Calculated properties

the Sr₂AgAuBi₂ (112̄0) surface [P6̄m2, No. 187] (thickness t = 9.8 Å) was studied in HSE06+D3(BJ), where its IP equals 4.05 eV.
Within TPSS, rock-salt lanthanum monoarsenide is found to have an electronic density of states near the Fermi level (within about 0.4 eV) of 0.146 states/eV per atom.
β-trigermanium tetranitride was studied in PET-OMat-S+D3(BJ) (machine-learned potential), where its elastic constant C44 equals 60.71 GPa.
Within DFT-PBEsol, the (11-20) surface of sudburyite (PdSb) [P63/mmc] (4.1 Å film) is found to have a work function Φ of 4.28 eV.
Within DFT-PBEsol, CrMoN₂ [P3̄m1, No. 164] is found to have an atomic volume of 8.8 Å^3/atom.
the Zr₃Te₂S (101̄0) surface [R32, No. 155] (thickness t = 9.2 Å) was studied in DFT-PBE, where its work function Φ equals 3.59 eV.
Within SevenNet-0 (machine-learned potential), a two-dimensional structure of ordered FeSe₀.₂₅S₀.₇₅ (remark: doubtful: the cell and its end members may not have kept one structure) is found to have a mixing energy relative to isostructural FeS and FeSe sheets of -18.59 meV/atom.
Within MACE-MPA-0+D3(BJ) (machine-learned potential), a neutral O vacancy (site 3 of 3) in θ-Al2O3 [C2/m] (30-atom cell, O-rich) is found to have an energy of formation of 8.10 eV.
Within LAK, a neutral As interstitial in Nb2CAs MAX phase [P63/mmc] (32-atom cell) is found to have an electronic density of states near the Fermi level (within about 0.4 eV) of 0.371 states/eV per atom.
Within DFT-PBE, the L12 Fe₃Pt (111) surface (thickness t = 4.2 Å) is found to have an electronic density of states near the Fermi level (within about 0.2 eV) of 1.161 states/eV per atom, a near-EF spin polarization of -60.09 % and a largest atomic spin magnetic moment of 2.909 μ_B.
the ordered Sn₀.₅Si₀.₅O₂ (100) surface [Pmn2₁, No. 31] (thickness t = 5.9 Å) was studied in PBE+D3(BJ), where its IP equals 7.28 eV.
Within DFT (LDA), an As dopant on a C site (As_C) (site 3 of 5) in ordered Sn₀.₂Si₀.₈C [R3m, No. 160] (sublattice concentration 1/20) is found to have an a of 3.200 Å, a unit-cell parameter c of 39.36 Å, an average nearest-neighbor distance at the 3-coordinate dopant site of 2.259 Å and a relative change in mean atomic volume of 3.528 %.
The (11-20) surface of HfNbCN [R3m] (7.9 Å film) was studied in PET-OMAD-S (machine-learned potential), where its surface formation energy equals 3.07 J/m2.
SnGe₂C₃ [Imm2, No. 44] was studied in DFT-PBEsol, where its a equals 3.329 Å, its lattice parameter b equals 10.01 Å, its unit-cell parameter c equals 4.731 Å, its density equals 6.321 g/cm³, its mean nearest-neighbour distance equals 2.003 Å and its d_min (non-H atoms only) equals 1.972 Å.
Within DFT (LDA), a neutral As-on-Sb antisite defect (As_Sb) (site 1 of 2) in ordered AsSbSe₁.₅Te₁.₅ [Cm, No. 8] (supercell of 30 atoms) is found to have a computed largest energy gap near the Fermi level of 0.280 eV and a computed gap between the highest occupied and lowest unoccupied levels of 0.280 eV.
Within DFT-PBEsol, a neutral Be vacancy (V_Be) (site 3 of 3) in Cd₃Be₃S₅Se [P3m1, No. 156] (supercell of 36 atoms) (remark: doubtful: the moment doesn't fit the electron count, so bands are partly filled on this k-mesh) is found to have a total spin moment per cell of 1.629 μ_B and a largest atomic spin magnetic moment of 0.253 μ_B.